At the PBEsol level, a sheet of Ga2SeS shows a mean in-plane Young's modulus of the sheet of 75.81 N/m. At the Stillinger-Weber (force field) level, a sheet of MoTe2 shows a mean in-plane Young's modulus of the sheet of 80.32 N/m. At the r²SCAN+D3(BJ)-ATM level, a sheet of ZrSeTe (remark: doubtful: differences from other cells or methods may come from unequal k-meshes, smearings or other settings) shows a mean in-plane Young's modulus of the sheet of 55.60 N/m. According to PET-OMat-S (machine-learned potential), a two-dimensional (2D) nanosheet of Nb₃Se₂S₄ has a mean in-plane Young's modulus of the sheet of 63.13 N/m. According to PBE, a sheet of BiAsSeTe2 has a mean in-plane Young's modulus of the sheet of 55.28 N/m. At the PBE level, a two-dimensional (2D) nanosheet of ordered CdS₀.₅Se₀.₅ shows a mean in-plane Young's modulus of the sheet of 57.58 N/m. At the PBEsol level, a sheet of TiTe2 shows a mean in-plane Young's modulus of the sheet of 42.28 N/m. According to PET-OMAD-S (machine-learned potential), a two-dimensional (2D) nanosheet of MoSeTe has a mean in-plane Young's modulus of the sheet of 94.34 N/m. At the PBE level, a sheet of HfSSe shows a mean in-plane Young's modulus of the sheet of 72.88 N/m. According to WC, a sheet of MgCl2 has a mean in-plane Young's modulus of the sheet of 37.07 N/m. At the r2SCAN level, a two-dimensional (2D) nanosheet of MoS₂ shows a mean in-plane Young's modulus of the sheet of 130.5 N/m. At the PBE level, a sheet of ZrS2 shows a mean in-plane Young's modulus of the sheet of 72.62 N/m. At the MACE-MPA-0 (machine-learned potential) level, a sheet of GeSe (remark: doubtful: it relaxed to a cell whose proportions differ from the given one's by over 8%) shows a mean in-plane Young's modulus of the sheet of 24.01 N/m. At the MACE-MPA-0 (machine-learned potential) level, a two-dimensional (2D) nanosheet of TiSSe shows a mean in-plane Young's modulus of the sheet of 69.60 N/m. At the LDA level, a two-dimensional (2D) nanosheet of WS₂ shows a mean in-plane Young's modulus of the sheet of 149.5 N/m. At the PBEsol level, a sheet of WTe2 shows a mean in-plane Young's modulus of the sheet of 96.45 N/m. At the PET-OMAD-S (machine-learned potential) level, a two-dimensional (2D) nanosheet of HfSeTe shows a mean in-plane Young's modulus of the sheet of 49.86 N/m. According to PBEsol, a two-dimensional (2D) nanosheet of PbSe has a mean in-plane Young's modulus of the sheet of 53.26 N/m. At the PBEsol level, a two-dimensional (2D) nanosheet of Bi₂Te₃ shows a mean in-plane Young's modulus of the sheet of 52.30 N/m. At the r2SCAN level, a two-dimensional (2D) nanosheet of AsNbSe₄ shows a mean in-plane Young's modulus of the sheet of 45.37 N/m. According to PET-OMat-S (machine-learned potential), a two-dimensional (2D) nanosheet of ordered In₀.₅Ga₀.₅Te has a mean in-plane Young's modulus of the sheet of 41.65 N/m. According to MACE-MPA-0 (machine-learned potential), a two-dimensional (2D) nanosheet of HfSe₂ has a mean in-plane Young's modulus of the sheet of 63.06 N/m. According to r2SCAN, a two-dimensional (2D) nanosheet of GaTe has a mean in-plane Young's modulus of the sheet of 64.24 N/m. At the PBEsol level, a two-dimensional (2D) nanosheet of SnSSe shows a mean in-plane Young's modulus of the sheet of 64.82 N/m.